DFT results

Within DFT-r2SCAN, Na impurity in iridium oxide IrO2 [P42/mnm, No. 136] (rich limits from the elemental reference phases or the onset of spontaneous vacancy formation, neglecting secondary compound phases) (remark: this method missed its lab check; this route is in doubt) is found to have an activation energy for Ir-vacancy-mediated diffusion at equilibrium under Ir-rich conditions, referenced to the most stable site of 7.85 eV and an activation energy for Ir-vacancy-mediated diffusion at equilibrium under O-rich conditions, referenced to the most stable site of 4.99 eV.